Computed values

HISS run on zinc-blende InP (F-43m), Ir on In's site, net spin 2 μB at charge 0 and 3 μB at charge -1 (remark: the spin is unsure) finished: total mass-weighted distortion ΔQ (0/-1) = 2.44 amu^½ Å, largest shift in atomic position between the relaxed 0 and -1 charge states = 0.12 Å
r2SCAN+rVV10 run on Si(100)-(2×1):H with one H per dimer atom, reaction [C4H9O3P]H* + Hf(NMe2)4 → [C4H9O3P]Hf(NMe2)3* + HNMe2 (Hf(NMe2)4 = tetrakis(dimethylamido)hafnium) at a full inhibitor layer of butylphosphonic acid (bound by BuPO3H2 + H* → PC4H10O3* + H2; 5.1 per nm²), less one molecule per cell,, 1.18 nm² supercell finished: dTS(H–N), reacting atoms = 1.38 Å, dTS(Hf–O), reacting atoms = 3.56 Å, dTS(O–H), reacting atoms = 1.18 Å, dTS(Hf–N), reacting atoms = 2.16 Å
HSE06 + Boltzmann transport with a constant mean free path run on TaIrTe4 (Pmn21), r2SCAN structure, axes a < b < c (remark: the same calculation in r2SCAN missed its lab check; without dispersion, so weakly bound layers or chains may lie too far apart; its Fermi surface is small, so slight doping could change this greatly; this method found a gap on its coarse mesh, which may be false; a component's sign depends on the scattering that is assumed; so anisotropic that a polycrystal's value can lie far from the mean; numerically unsure, as it hardly conducts in one direction) finished: ordinary RH (B ∥ a, B → 0, 295 K) = 458 ×10⁻¹⁰ m³/C, ordinary Hall coefficient for B ∥ b and ωcτ ≪ 1 at 295 K (RH < 0 for electrons) = 190 ×10⁻¹⁰ m³/C, low-field ordinary Hall coefficient RH at 295 K for B ∥ c = 398 ×10⁻¹⁰ m³/C, directionally averaged low-field Hall coefficient R0 at T = 295 K = 349 ×10⁻¹⁰ m³/C
rev-vdW-DF2 run on N,N'-dimethylacetamidinate on CoSi(100) with mixed Co–Si termination, 1.56 nm² cell, Me-amd: N,N'-dimethylacetamidinate (remark: not checked against measurements) finished: coverage-dependent average formation energy per adsorbate, θ = 0.6 nm⁻², relative to CH4, NH3 and H2 in the gas phase = 2.39 eV, coverage-dependent average formation energy per adsorbate, θ = 1.3 nm⁻², relative to CH4, NH3 and H2 in the gas phase = 2.41 eV, coverage-dependent average formation energy per adsorbate, θ = 1.9 nm⁻², relative to CH4, NH3 and H2 in the gas phase = 2.44 eV, coverage-dependent average formation energy per adsorbate, θ = 2.6 nm⁻², relative to CH4, NH3 and H2 in the gas phase = 2.46 eV, coverage-dependent average formation energy per adsorbate, θ = 3.2 nm⁻², relative to CH4, NH3 and H2 in the gas phase = 2.73 eV, coverage-dependent average formation energy per adsorbate, θ = 3.8 nm⁻², relative to CH4, NH3 and H2 in the gas phase = 2.88 eV